| formula | symmetry | case | theory | result |
|---|---|---|---|---|
| trigonal Bi2CF2 | P-3m1 | - | DFT (PBEsol) | lowest q = 0 optical phonon frequency ν_opt (minus sign if imaginary) -62.11 cm-1 |
| orthorhombic carbon bisulfide | Cmce | at a pressure of 1 GPa | HSE06+D3 | lowest q = 0 optical phonon frequency ν_opt (minus sign if imaginary) 35.57 cm-1 |
| Nb8V | I4/mmm | - | GFN1-xTB (tight binding) | lowest q = 0 optical phonon frequency ν_opt (minus sign if imaginary) 70.16 cm-1 |
| cubic Ca6In2O | Fm-3m | - | SevenNet-0 (machine-learned potential) | lowest q = 0 optical phonon frequency ν_opt (minus sign if imaginary) 44.90 cm-1 |
| orthorhombic V11Cu | Immm | - | DFT (PBEsol) | lowest q = 0 optical phonon frequency ν_opt (minus sign if imaginary) 149.0 cm-1 |
| trigonal Ba3CaGe2O9 | P-3m1 | - | MACE-MPA-0 (machine-learned potential) | lowest q = 0 optical phonon frequency ν_opt (minus sign if imaginary) -132.6 cm-1 |
| Pu4BiP3 | Pm-3m | - | PET-OMat-S (machine-learned potential) | lowest q = 0 optical phonon frequency ν_opt (minus sign if imaginary) 38.95 cm-1 |
| AsIn2AlO6 | R3 | - | CHGNet 0.3.0 (machine-learned potential) | lowest q = 0 optical phonon frequency ν_opt (minus sign if imaginary) 78.52 cm-1 |
| tetragonal Y2BiS2 | I4/mmm | - | DFT (PBEsol) | lowest q = 0 optical phonon frequency ν_opt (minus sign if imaginary) 27.65 cm-1 |
| orthorhombic FeCo4Ni3 | Pmm2 | - | DFT (PBEsol) | lowest q = 0 optical phonon frequency ν_opt (minus sign if imaginary) 81.87 cm-1 |
| monoclinic MgSbSe2I | C2/m | - | PET-OMAD-S (machine-learned potential) | lowest q = 0 optical phonon frequency ν_opt (minus sign if imaginary) 37.11 cm-1 |
| tetragonal Sc5In4Ga | P4/mmm | - | PET-OMAD-S (machine-learned potential) | lowest q = 0 optical phonon frequency ν_opt (minus sign if imaginary) 47.35 cm-1 |
| monoclinic Li4NiPtSe4 | Cm | - | SevenNet-l3i5 (machine-learned potential) | lowest q = 0 optical phonon frequency ν_opt (minus sign if imaginary) 22.99 cm-1 |
| monoclinic RuIrCo4 | C2/m | - | DFT (PBEsol) | lowest q = 0 optical phonon frequency ν_opt (minus sign if imaginary) -99.06 cm-1 |
| orthorhombic Mn2Pt2Ni3 | Cmmm | - | MACE-MPA-0 (machine-learned potential) | lowest q = 0 optical phonon frequency ν_opt (minus sign if imaginary) -46.54 cm-1 |
| orthorhombic LaCdAg3Si2 | Amm2 | - | SevenNet-l3i5 (machine-learned potential) | lowest q = 0 optical phonon frequency ν_opt (minus sign if imaginary) 64.89 cm-1 |
| rhombohedral Ga3Al4P6As | R3m | - | MACE-MPA-0 (machine-learned potential) | lowest q = 0 optical phonon frequency ν_opt (minus sign if imaginary) 42.85 cm-1 |
| tetragonal K2CuAuC4 | P4/mmm | - | DFT-LDA | lowest q = 0 optical phonon frequency ν_opt (minus sign if imaginary) 55.12 cm-1 |
| monoclinic C4F12O5Sb2 | C2/c | at a pressure of 1 GPa | rVV10 | lowest q = 0 optical phonon frequency ν_opt (minus sign if imaginary) 31.86 cm-1 |
| orthorhombic Nb6MoCo | Pmmm | - | MACE-MPA-0 (machine-learned potential) | lowest q = 0 optical phonon frequency ν_opt (minus sign if imaginary) 120.6 cm-1 |
| tetragonal Ni3HgAl2 | P4/mmm | - | PET-OMat-S (machine-learned potential) | lowest q = 0 optical phonon frequency ν_opt (minus sign if imaginary) 72.57 cm-1 |
| tetragonal Mn2FePb | P4/mmm | - | DFT (PBEsol) | lowest q = 0 optical phonon frequency ν_opt (minus sign if imaginary) 116.1 cm-1 |
| orthorhombic CaLaGaSi | Amm2 | - | DFT (PBEsol) | lowest q = 0 optical phonon frequency ν_opt (minus sign if imaginary) 111.6 cm-1 |
| trigonal Tl2MnF6 | P-3m1 | - | CHGNet 0.3.0 (machine-learned potential) | lowest q = 0 optical phonon frequency ν_opt (minus sign if imaginary) -79.50 cm-1 |
| tetragonal Y4SiSe3 | I4/mmm | - | PET-OMat-S (machine-learned potential) | lowest q = 0 optical phonon frequency ν_opt (minus sign if imaginary) 78.59 cm-1 |
| orthorhombic KLaAs | Imm2 | - | PET-OMat-S (machine-learned potential) | lowest q = 0 optical phonon frequency ν_opt (minus sign if imaginary) -29.43 cm-1 |
| hexagonal LaGa2 | P6/mmm | -1% [1-100] uniaxial strain | HISS | lowest q = 0 optical phonon frequency ν_opt (minus sign if imaginary) 73.48 cm-1 |
| monoclinic Sr2SiCN4 | C2/m | (001)-plane biaxial strain: -2.4% | DFT (PBEsol) | lowest q = 0 optical phonon frequency ν_opt (minus sign if imaginary) 96.00 cm-1; orientationally averaged electronic relative permittivity εr,∞ 3.959; long-wavelength index of refraction (isotropic average) 1.990 |
| tetragonal caesium superoxide | I4/mmm | biaxially strained by +2.4% in the (001) plane, cell otherwise fixed | r2SCAN meta-GGA | lowest q = 0 optical phonon frequency ν_opt (minus sign if imaginary) 113.6 cm-1 |
| Zr3TiC2Ga2 | P3m1 | - | DFT (PBEsol) | lowest q = 0 optical phonon frequency ν_opt (minus sign if imaginary) 71.53 cm-1 |
| orthorhombic Zr2NbMn2 | Immm | - | DFT (PBEsol) | lowest q = 0 optical phonon frequency ν_opt (minus sign if imaginary) 131.7 cm-1 |
| 4H-germanium carbide | - | -3% [0001] uniaxial strain | DFT (PBEsol) | lowest q = 0 optical phonon frequency ν_opt (minus sign if imaginary) 116.9 cm-1; orientationally averaged electronic relative permittivity εr,∞ 7.890; long-wavelength index of refraction (isotropic average) 2.809; birefringence (ne − no) -0.036 |